Simulation summary

HSE06 ΔSCF run on layer of (100)-oriented o-Hf0.5Zr0.5O2 with an amorphous SiO2 underlayer, added Al atom (bonded to 5 O at 1.77 to 2.02 Å; 1.5 Å into the orthorhombic Hf0.5Zr0.5O2 from the interface) at an O vacancy with 2 Al in place of Hf and Zr beside it (charge +2; 1.2 Å into the orthorhombic Hf0.5Zr0.5O2 from the interface) in a stack (remark: atoms' shifts narrowly missed their lab check; one small model of the interface; the alloy is an ordered stand-in) finished: core-level Al 2p binding energy (from the valence band maximum of orthorhombic Hf0.5Zr0.5O2, calibrated to one measured line) = 72.34 eV
PBEsol ΔSCF on r2SCAN geometries run on amorphous Al2O3 layer between (001)-oriented TiN electrodes, Al atom (bonded to 5 O at 1.82 to 2.11 Å and 1 N at 2.00 Å; bonded to the added O; 2.0 Å into the amorphous Al2O3 from the electrode's outer plane) at interstitial O (1.9 Å into the amorphous Al2O3 from the electrode's outer plane) in a stack (remark: atoms' shifts narrowly missed their lab check; one small model of the interface; the stack has a lower, rebuilt form; includes a wider rearrangement of the stack; the oxide's binding energies are probably too high) finished: Al 2p XPS peak position in binding energy (E_F = 0, calibrated to one measured peak) = 75.18 eV